formula	case	method	remark	result
crystalline InGaZnO4 (R3m) at a substitutional Ca doping level of 3.1×10²¹/cm³ (Zn-site fraction 25%)	non-SOC calculation, crystal with distinct Ga and Zn layers, ordered array of charge-neutral dopants, undoped lattice constants from r2SCAN	r²SCAN	not checked against measurements	band velocity relative to the undoped band's (corrected for the array's band folding, conduction band, at the level that one electron per dopant would reach) 1; spectral weight kept by the unfolded band (conduction band, at the level that one electron per dopant would reach) 94 %; share of the band on Ca (conduction band, at the level that one electron per dopant would reach) 0.6 %; share of the band on the replaced atom before doping (conduction band, at the level that one electron per dopant would reach) 1.9 %
free pair of neutral cesium and platinum atoms	energy: CM frame, scattering: classical, potential: repulsive part, state: lowest found	scalar-relativistic LDA	not checked against measurements	momentum-transfer cross section (at 100 eV) 5.65 Å²; momentum-transfer cross section (at 300 eV) 3.83 Å²; momentum-transfer cross section (at 1000 eV) 2.26 Å²; momentum-transfer cross section (at 3000 eV) 1.27 Å²
bond scission of adsorbed CCHCHCCHO that gives CCHCHCCO* and H* on rhodium (211)	-	harmonic transition-state theory on rev-vdW-DF2	this method missed its lab check on barriers	log10 of the forward rate constant in s⁻¹ (200 °C) 6.0; log10 of the forward rate constant in s⁻¹ (300 °C) 7.3; log10 of the forward rate constant in s⁻¹ (400 °C) 8.2; log10 of the backward rate constant in s⁻¹ (300 °C, per site at unit coverages) 4.8
gaseous CF2=CFCH=CH2⁻	doublet, anion of: 1,1,2-trifluoro-1,3-butadiene	ωB97X-D3(BJ)	-	zero-point energy 1.601 eV
MeSO3H adsorbed on bare Cu(111)	molecular adsorption, coverage 1.14 nm⁻²	rev-vdW-DF2	the same calculation in r2SCAN+rVV10 missed its lab check	adsorption energy (negative if bound) -0.52 eV
gaseous TiCp2Me⁻	triplet, anion of: bis(cyclopentadienyl)(methyl)titanium	B2GP-PLYP-D3(BJ)//ωB97X-D3(BJ)	the singlet is spin-contaminated, so the true gap may differ much	electronic energy of the singlet relative to the triplet 0.14 eV
sapphire (Al2O3)	Na interstitial defect (Na_i), defect charge +1, conc. 1E20 cm-3, w/o free-carrier scattering, directional avg.	HSE06 (partly with r2SCAN force constants) + T-matrix and Boltzmann transport	the same calculation in r2SCAN missed its lab check on dopants that give free carriers; the defect's scattering is probably a little low	lattice thermal conductivity at 300 K (with only the defect's force-constant change, as if it had no mass) 32.5 W/(m K)
clean Ru(0001)	O atom (bonded to H and C) of intact adsorbed EtCOOH, adsorption density 0.99 nm⁻²	RPBE ΔSCF on r2SCAN+rVV10 geometries	its lab check passed, but had no case like this	core-level O 1s binding energy (from the Fermi level, calibrated to one measured line) 533.12 eV
Al-terminated γ-TiAl(110) bearing a CH3CH(CH3)O adlayer	supercell area of 1.37 nm²	optB88-vdW//rev-vdW-DF2	not checked against measurements; the surface itself rearranges	mean formation energy per adsorbate (5.1 per nm², against CH4(g), H2O(g) and H2(g)) 0.78 eV; mean formation energy per adsorbate (5.8 per nm², against CH4(g), H2O(g) and H2(g)) 1.02 eV
AlN(10-10), bare before modification, with each of 6.5 N per nm² replaced by 3 F	reaction N(surface) + 3 HF(g) → 3 F(surface) + NH3(g), 0.93 nm² supercell	r2SCAN+rVV10	not checked against measurements; a rebuilt layer, which a real surface needn't reach	mean reaction energy (from zero up to this coverage) -5.27 eV; mean reaction energy (from 4.3 per nm² up to this coverage) -4.36 eV
Pd adatom on a freestanding 1T-phase PtSe2 monolayer	-	r2SCAN+rVV10	-	most stable charge with Fermi level in mid gap 0.00 e
antipolar orthorhombic (Pbca) ZrO2 with Nd on 12.5% of the cation sites and compensating vacancies on 3.12% of the O sites	stress-free, one quasi-random Zr28Nd4O62 cell	r2SCAN+rVV10	not checked against measurements; the polar phase is strongly distorted	energy relative to the polar Pca21 phase 4.0 meV per formula unit